MACE-MPA-0 (machine-learned potential) run on LaFeGa5 (space group P4/mmm) (remark: not the ground state) finished: single-crystal elastic constant C44 = 50.68 GPa, isotropic Poisson ratio (VRH) = 0.211, polycrystalline longitudinal sound velocity = 4.549 km/s, polycrystalline shear wave velocity = 2.752 km/s, Debye temperature Θ_D from the average sound velocity = 339.1 K
Stillinger-Weber (force field) run on Cd2Hg2SeTe3 (space group R3m) finished: single-crystal elastic constant C44 = 16.69 GPa, isotropic Poisson ratio (VRH) = 0.318, polycrystalline longitudinal sound velocity = 3.157 km/s, polycrystalline shear wave velocity = 1.632 km/s, Debye temperature Θ_D from the average sound velocity = 171.1 K
PET-MAD-S 1.6 (machine-learned potential) run on Ta2MoLi (space group P4/mmm) finished: single-crystal elastic constant C44 = 50.63 GPa, isotropic Poisson ratio (VRH) = 0.329, polycrystalline longitudinal sound velocity = 4.301 km/s, polycrystalline shear wave velocity = 2.171 km/s, Debye temperature Θ_D from the average sound velocity = 285.6 K
PET-MAD-S 1.6 (machine-learned potential) run on NaGaSi (space group P63/mmc) finished: single-crystal elastic constant C44 = 13.33 GPa, isotropic Poisson ratio (VRH) = 0.219, polycrystalline longitudinal sound velocity = 5.117 km/s, polycrystalline shear wave velocity = 3.070 km/s, Debye temperature Θ_D from the average sound velocity = 359.8 K